| crystal | system | functional | remark | result |
|---|---|---|---|---|
| α-cristobalite SiO2(101) slab terminated by 4.9 single Si–OH groups per nm² of surface | etch step (*O)TiF3 + HF(g) → *OH + TiF4(g) (HF breaking the last Ti-O back bond; once the site has reacted with 2 HF; Ti in place of the reacting Si atom; the site also has a dative bond to *OH), simulation cell of 1.63 nm² | HSE06-D3(BJ)//r2SCAN+rVV10 | not checked against measurements | binding energy of the reactant to the surface (negative if bound) -0.53 eV; relative energy of the separated products (separated reactants = 0) 0.44 eV; reaction energy E_rxn (separated reactants to separated products, best of the sites sampled) 0.29 eV; ΔE (separated reactants → adsorbed products) -0.12 eV |
| H-terminated Si(100)-(2×1) with one H per dimer atom | reaction Si-H* + ZrCl4 → Si-ZrCl3* + HCl (ligand exchange on a hydrogen-ended surface), A = 1.18 nm² per surface cell | HSE06-D3(BJ)//r2SCAN+rVV10 | not checked against measurements | binding energy before reaction (negative if bound) -0.71 eV; reaction energy after desorption of the gaseous product, relative to the separated reactants 1.07 eV; ΔE_rxn from the separated reactants to the adsorbed products, prior to desorption 0.66 eV; ΔE_des of the gaseous product 0.41 eV |
| Si0.5Ge0.5(100)-(2×1), with one H on each dimer atom | etch step Cl2(g) → Cl (on a further Ge) + Cl (on a further Si), with the surface's Si-Ge parted (the first reaction of Cl2 near the Si-Ge dimer bond of (*Ge)2(*GeH)SiH), at a site where one Ge atom starts bonded to H at 1.54, Si at 2.40, Si at 2.41, Si at 2.44 Å, 1.22 nm² cell | RPBE//r2SCAN+rVV10 | not checked against measurements; one random arrangement of the alloy | initial-state adsorption energy E_ads (negative values indicate binding) 0.10 eV; reaction energy from the separated reactants to the product -2.41 eV |